compound; space group; case; theory; result
trigonal Ag2BiIn2; P3m1; -; LDA (VWN); electronic density of states near the Fermi level (within about 0.2 eV) 0.408 states/eV per atom
orthorhombic Al3As2N; Imm2; -; DFT (PBEsol); electronic density of states near the Fermi level (within about 0.2 eV) 0.041 states/eV per atom
monoclinic AgAu5; P2/m; (001) biaxial strain, ε = +2.4%; DFT (PBEsol); "electronic density of states near the Fermi level (within about 0.2 eV) 0.261 states/eV per atom; avg. in-plane stress (+ = tension) 5.156 GPa"
hexagonal HfP; P63/mmc; -; rSCAN; "electronic density of states near the Fermi level (within about 0.2 eV) 0.489 states/eV per atom; mean Fermi velocity ⟨vF⟩ 4.737 10⁵ m/s"